DFT results

compound & symmetry & system & functional & remark & result \\
\hline
h-BN & P63/mmc & Rh on B's site & DD-RSH-CAM & - & minimum Rh–N interatomic distance in charge state -1 1.95 angstrom; Δr(Rh) from the lattice site, q = -1 1.26 angstrom; minimum Rh–N interatomic distance in charge state -2 2.06 angstrom; Δr(Rh) from the lattice site, q = -2 1.34 angstrom; minimum Rh–N interatomic distance in charge state -3 2.07 angstrom; Δr(Rh) from the lattice site, q = -3 1.03 angstrom \\
wurtzite GaN & P6₃mc, #186 & Rh incorporated on the Ga sublattice (Rh_Ga) & DD-RSH-CAM & - & minimum Rh–N interatomic distance in charge state -1 2.12 angstrom; Δr(Rh) from the lattice site, q = -1 0.03 angstrom \\
alpha-Si₃N₄ & - & Rh incorporated on the Si sublattice (Rh_Si), substitutional on Wyckoff letter c (multiplicity 6), nitrogen coordination number 4, mean neighbour distance 1.74 Å & DFT-r2SCAN & this charge state isn't settled & minimum Rh–N interatomic distance in charge state +1 1.84 angstrom; Δr(Rh) from the lattice site, q = +1 0.31 angstrom; minimum Rh–N interatomic distance in charge state 0 1.88 angstrom; Δr(Rh) from the lattice site, q = 0 0.33 angstrom; minimum Rh–N interatomic distance in charge state -1 1.94 angstrom; Δr(Rh) from the lattice site, q = -1 0.33 angstrom \\